Li2CuPS4 [I-4] | HSE06+BSE | Eb (lowest direct exciton) 0.478 eV | 589 nm refractive index with excitonic contributions included 2.490
NaBaIrH6 [F-43m] | HSE06+BSE | Eb (lowest direct exciton) 1.099 eV | 589 nm refractive index with excitonic contributions included 2.142
fluorite thoria | HSE06+BSE (remark: doubtful) | Eb (lowest direct exciton) 0.527 eV | 589 nm refractive index with excitonic contributions included 2.184; vs experiment: refractive index = 2.2 (visible spectrum)
strontium pyrophosphate [C2/m] | HSE06+BSE | Eb (lowest direct exciton) 0.964 eV | EX (lowest bright state) 6.029 eV | 589 nm refractive index with excitonic contributions included 1.695
KRbH2I4 [I422] | HSE06+BSE | Eb (lowest direct exciton) 0.656 eV | EX (lowest bright state) 4.157 eV | 589 nm refractive index with excitonic contributions included 2.125
KN3 [R-3m] | HSE06+BSE | Eb (lowest direct exciton) 4.070 eV | EX (lowest bright state) 4.430 eV
boron monosulfide [Fmm2], same cell size and shape as BSe | HSE06+BSE | Eb (lowest direct exciton) 0.470 eV | EX (lowest bright state) 3.135 eV | 589 nm refractive index with excitonic contributions included 2.588
SrZrP2O8 [P-3m1] | HSE06+BSE | Eb (lowest direct exciton) 0.956 eV | EX (lowest bright state) 4.875 eV | 589 nm refractive index with excitonic contributions included 1.807
aluminium vanadate [Cmcm] | G0W0+BSE | Eb (lowest direct exciton) 1.284 eV | EX (lowest bright state) 4.238 eV | 589 nm refractive index with excitonic contributions included 2.021
AlBN2 [Cm], (010) in-plane biaxial strain of +0.5% | HSE06+BSE | Eb (lowest direct exciton) 0.593 eV | 589 nm refractive index with excitonic contributions included 2.299
Zr3SnO8 [P-43m] | HSE06+BSE | Eb (lowest direct exciton) 0.674 eV | EX (lowest bright state) 5.208 eV | 589 nm refractive index with excitonic contributions included 2.228
barium antimonate [C2/m] | G0W0+BSE | Eb (lowest direct exciton) 0.747 eV | EX (lowest bright state) 3.466 eV | 589 nm refractive index with excitonic contributions included 1.932